DFT results

Crystal & Space group & Case & Functional & Remark & Result \\
\hline
zinc sulphide (ZnS) & #216 & shear displacement of 1/2[1-10] across the (110) slip plane & LDA on r²SCAN geometries & not checked against measurements & γus (normal relaxation only) 1206 mJ/m² \\
ruthenium aluminide (RuAl) & #221 & shear displacement of 1/2[1-11] across the (110) slip plane, 2% biaxial compressive strain in the plane & RPBE on r²SCAN geometries & not checked against measurements & γus (normal relaxation only) 1020 mJ/m²; γ-surface energy at the full slip vector, atoms relaxed only perpendicular to the slip plane 567 mJ/m² \\